Computed values

tetragonal AgCuBi₂Se₄ (space group I-4, No. 82), at 4 gigapascals | r2SCAN+SOC | V/N 27.8 Å^3/atom
orthorhombic ScHf₄Ti (space group Amm2, No. 38) | MS2 | V/N 21.1 Å^3/atom
tetragonal V₄NiZn (space group P4/mmm, No. 123) | DFT-HSE06 | V/N 12.7 Å^3/atom
tetragonal Mg₄RhCu (space group I422, No. 97) | DFT-r2SCAN | V/N 17.9 Å^3/atom